Simulation summary

We ran r2SCAN on Y solute in TaN in P-6m2 (Δμ_i ≤ 0 and vacancy E_f ≥ 0 as the only bounds on the rich limits, no limits from other compounds) (remark: this method missed its lab check) and found that its Ta-rich equilibrium activation enthalpy of diffusion via V_Ta, with its most stable site as the zero of energy is 6.61 eV and its equilibrium activation energy Q for diffusion via Ta vacancies in the N-rich limit, measured from its lowest-energy site is 3.96 eV.